{"compound": "AlPSe2S2", "space_group": "P222", "method": "r2SCAN+rVV10", "density [g/cm³]": 2.86}
{"compound": "SrHfF6", "space_group": "Cmme", "method": "DFT (r2SCAN)", "density [g/cm³]": 5.79}
{"compound": "CsFe(SeO4)2", "space_group": "P-3m1", "method": "r2SCAN+U", "density [g/cm³]": 3.63}
{"compound": "ZnCaTeO5", "space_group": "C2/c", "method": "DFT (r2SCAN)", "density [g/cm³]": 5.02}
{"compound": "Ag3HfF7", "space_group": "Cm", "method": "DFT (r2SCAN)", "density [g/cm³]": 6.64}
{"compound": "ScZn2In", "space_group": "Cmcm", "method": "DFT (r2SCAN)", "remark": "elastically unstable", "density [g/cm³]": 6.64}
{"compound": "Heusler BiPd2Y", "method": "DFT (r2SCAN)", "remark": "elastically unstable", "density [g/cm³]": 10.4}
{"compound": "PdZr2", "space_group": "I4/mcm", "method": "DFT (r2SCAN)", "remark": "elastically unstable", "density [g/cm³]": 7.93, "experiment": "PdZr2 (amorphous): density 7.97 g/cm³ (melt-spun metallic glass, nominal composition)"}